Calculated properties

crystal & symmetry & system & method & remark & result \\
\hline
M-yttrium tantalate & No. 15 & Ti-for-Ta substitution & r2SCAN with HSE06 band edges & further charges may be stable & transition level above valence band (0/-1) 1.12 eV; transition level below conduction band (0/-1) 4.59 eV; transition level above valence band (-1/-2) 5.21 eV; transition level below conduction band (-1/-2) 0.50 eV \\
antifluorite Rb2O & Fm-3m & (331) surface, ending in Rb over O, from the bulk band edges & r2SCAN+rVV10 & - & ionization potential 2.10 eV \\
2H-aluminum nitride & - & As-for-Al substitution & r2SCAN with HSE06 band edges & - & unpaired electrons (charge +2) 0.00; unpaired electrons (charge 0) 0.00; unpaired electrons (charge -1) 1; unpaired electrons (charge -2) 0.00 \\
monoclinic HfO2 & P21/c & Si on Hf's site next to interstitial O & HSE06 hybrid DFT & - & transition level above valence band (+2/+1) 0.55 eV; transition level below conduction band (+2/+1) 5.14 eV; transition level above valence band (+1/0) 1.14 eV; transition level below conduction band (+1/0) 4.54 eV; transition level above valence band (0/-2) 2.48 eV; transition level below conduction band (0/-2) 3.20 eV \\
β-Ga2O3 & C2/m & F on O's site next to Ti on Ga's site & HSE06 hybrid DFT & - & binding energy (positive if they attract) (F_O(+1) + Ti_Ga(+1) → F_O–Ti_Ga(+2)) -0.61 eV; binding energy (positive if they attract) (F_O(+1) + Ti_Ga(0) → F_O–Ti_Ga(+1)) 0.05 eV \\
NaBr·2H2O & No. 14 & H-site vacancy, site 4e at 0.37 0.51 0.24, in the growth that favours it most & r2SCAN+rVV10 with HSE06 band edges & - & formation energy with Fermi level at valence band top (charge +1) 0.62 eV; formation energy with Fermi level at valence band top (charge 0) 1.97 eV; formation energy with Fermi level at valence band top (charge -1) 4.01 eV \\
Ag2OF2 & No. 12 & neutral O-site vacancy, O-rich & r2SCAN meta-GGA & - & unrelaxed formation energy 1.97 eV; change of net moment 0.0 μB \\
Ca3BN3 & No. 123 & N self-interstitial & r2SCAN with HSE06 band edges & - & transition level above valence band (-2/-3) 1.03 eV; transition level below conduction band (-2/-3) 0.30 eV \\
Zr3Al2O & P4132 & (111) surface, ending in 3 Zr over 3 Al & r2SCAN meta-GGA & - & work function 3.60 eV \\
wurtzite gallium nitride & - & P-for-N substitution next to a Li-for-Ga substitution & HSE06 hybrid DFT & Li_Ga–P_N(+4) can rearrange into a lower defect; Li_Ga–P_N(+4) has rearranged away from the named sites; Li_Ga–P_N can rearrange into a lower defect & metastable transition level above valence band (+4/+3) 1.75 eV; metastable transition level below conduction band (+4/+3) 1.44 eV \\
GaTi4S8 & F-43m & (111) surface, ending in Ga over 4 S & r2SCAN meta-GGA & - & work function 5.36 eV \\
Ca4NiO6 & No. 167 & (10-11)-oriented surface, O termination above 2 Ca, from the bulk band edges & r2SCAN+U & - & ionization potential 4.25 eV \\